Calculations on a Zn atom (bonded to 4 O at 1.93 to 2.03 Å) in amorphous indium gallium zinc oxide with an atomic ratio of In:Ga:Zn = 1:3:6 (defect-free, quenched sample 6) with DFT (r2SCAN) (remark: such values missed their lab check; a learned potential made the glass) yield a ⁶⁷Zn C_Q of 26.5 MHz and an asymmetry ηQ of the quadrupole coupling tensor of 0.56.